Q: What does rev-vdW-DF2 give for a sheet of Zn2In2S5 (R3m) (2 layers)?
A: The mean distance to the nearest neighbour is 2.404 Å, the height between the outermost atoms is 28.13 Å and the mean spacing of the layers is 15.40 Å.

Task: estimate the DFT-r2SCAN result for the Ta$_2$Co$_2$AlSb (110) surface (I-42d) (d$_{slab}$ = 6.1 Å).
Answer: mean distance to the nearest neighbour 2.431 Å, distance between the film's outermost nuclei 4.592 Å and shortest distance between two atoms 2.384 Å

Q: What does DFT-r2SCAN give for the YbAu$_3$ (100) surface (Pmmn) (d$_{slab}$ = 7.4 Å) (remark: doubtful)?
A: The mean distance to the nearest neighbour is 2.934 Å, the distance between the film's outermost nuclei is 5.011 Å and the shortest distance between two atoms is 2.866 Å.

Q: What does DFT-PBEsol give for a thin (100)-oriented layer of CaIrSn (thickness: approx. 11 Å, indexing: ordered cell, substitution: La for outermost Ca)?
A: The mean distance to the nearest neighbour is 2.741 Å, the height between the outermost atoms is 9.366 Å and the distance from a replaced site to the nearest atom of the rest of the film is 2.879 Å.

Q: What does DFT-PBEsol give for a thin (11-20)-oriented layer of ordered In$_{0.5}$Ga$_{0.5}$P$_{0.75}$As$_{0.25}$ (thickness: approx. 10 Å, indexing: ordered cell, substitution: Sb for outermost As)?
A: The mean distance to the nearest neighbour is 2.430 Å, the height between the outermost atoms is 9.504 Å and the distance from a replaced site to the nearest atom of the rest of the film is 2.611 Å.

Q: What does DFT-r2SCAN give for the (110) surface of Ag4Sn (I4/m) (9.2 Å film)?
A: The mean distance to the nearest neighbour is 2.817 Å, the distance between the film's outermost nuclei is 7.909 Å and the shortest distance between two atoms is 2.760 Å.

Q: What does DFT-r2SCAN give for the HfTi$_2$Ga$_2$ (100) surface (P4/mbm) (d$_{slab}$ = 14.4 Å)?
A: The mean distance to the nearest neighbour is 2.647 Å, the distance between the film's outermost nuclei is 13.15 Å and the shortest distance between two atoms is 2.538 Å.

Task: estimate the DFT-r2SCAN result for the (010) surface of Zr2CoNi (P21/m) (8.0 Å film).
Answer: mean distance to the nearest neighbour 2.506 Å, distance between the film's outermost nuclei 5.920 Å and shortest distance between two atoms 2.464 Å

Q: What does DFT-r2SCAN give for the (100) surface of Nb3Al8 (C2/m) (13.8 Å film)?
A: The mean distance to the nearest neighbour is 2.698 Å, the distance between the film's outermost nuclei is 13.03 Å and the shortest distance between two atoms is 2.651 Å.

Q: What does DFT-PBEsol give for a thin (101)-oriented layer of Mg$_3$Zr$_4$ (roughly 9 Å in thickness, a {771} face of the cubic parent, outermost magnesium substituted with lithium)?
A: The mean distance to the nearest neighbour is 2.947 Å, the height between the outermost atoms is 8.209 Å and the distance from a replaced site to the nearest atom of the rest of the film is 2.988 Å.

Q: What does DFT-r2SCAN give for the (100) surface of V5Mo7 (C2/m) (6.5 Å film)?
A: The mean distance to the nearest neighbour is 2.599 Å, the distance between the film's outermost nuclei is 4.354 Å and the shortest distance between two atoms is 2.563 Å.

Q: What does DFT-r2SCAN give for the RhPt$_2$Ga$_2$ (10-11) surface (P-3m1) (d$_{slab}$ = 8.8 Å)?
A: The mean distance to the nearest neighbour is 2.468 Å, the distance between the film's outermost nuclei is 7.078 Å and the shortest distance between two atoms is 2.426 Å.